alpha-cesium chloride [No. 221]; DFT (r2SCAN); density 3.94 g/cm³; energy above competing phases -324 meV/atom; cohesive energy 3.24 eV/atom; vs experimental value: density = 3.99 g/cm³ (cubic), cohesive energy = 154 kcal/mol (298 K)
Ba2 Cu4 Dy1 O8 [No. 65]; DFT (r2SCAN); density 6.76 g/cm³; energy above competing phases -9 meV/atom; states at Fermi level 0.15 per eV per atom
F5 Sn2 Tl1 [No. 11]; optB86b-vdW; density 5.76 g/cm³; energy above competing phases 33 meV/atom
BaOsO5 [P4]; r²SCAN+rVV10; density 6.36 g/cm³; energy above competing phases 92 meV/atom; cohesive energy 5.26 eV/atom
Au1 Li1 Mg1 Sn1 [No. 216]; DFT (r2SCAN); density 7.71 g/cm³; cohesive energy 2.82 eV/atom; states at Fermi level 0.164 per eV per atom
tetragonal Mo5Si3 [I4/mcm]; DFT (PBE); density 8.12 g/cm³; energy above competing phases -28 meV/atom; cohesive energy 6.05 eV/atom; states at Fermi level 0.55 per eV per atom; vs experimental value: density = 8.2 g/cm³ (D8m)
Ba3 Ge4 Ir4 [No. 217]; r²SCAN+rVV10; density 10.17 g/cm³; cohesive energy 5.45 eV/atom; states at Fermi level 0.56 per eV per atom
Cd1 I1 [No. 12]; r²SCAN+rVV10; density 5.67 g/cm³; energy above competing phases 60 meV/atom; cohesive energy 1.86 eV/atom
half-Heusler HfIrSb; r²SCAN+rVV10; density 13.21 g/cm³; energy above competing phases -273 meV/atom; cohesive energy 6.72 eV/atom
CsTl2InCl4 [I4mm]; r²SCAN+rVV10; density 5.54 g/cm³; energy above competing phases 46 meV/atom; cohesive energy 3.09 eV/atom
Be2AlCN [P63/mmc]; DFT (r2SCAN); density 2.91 g/cm³; energy above competing phases 113 meV/atom; cohesive energy 5.43 eV/atom
Br1 La1 Te1 [No. 62]; DFT (r2SCAN); density 6.23 g/cm³; energy above competing phases 8 meV/atom; cohesive energy 4.58 eV/atom
SrBr₂·2H₂O [No. 15]; r²SCAN+rVV10; density 3.61 g/cm³; energy above competing phases -3 meV/atom; cohesive energy 3.77 eV/atom
Heusler Pd₂ZrAl [No. 225]; DFT (r2SCAN); density 8.30 g/cm³; energy above competing phases 27 meV/atom; cohesive energy 5.20 eV/atom; states at Fermi level 0.64 per eV per atom
As1 La3 S3 [No. 161]; r²SCAN+rVV10; density 5.67 g/cm³; energy above competing phases -10 meV/atom; cohesive energy 5.92 eV/atom
Be₃HCO₃(OH) [No. 6]; DFT (r2SCAN); density 2.28 g/cm³; cohesive energy 5.52 eV/atom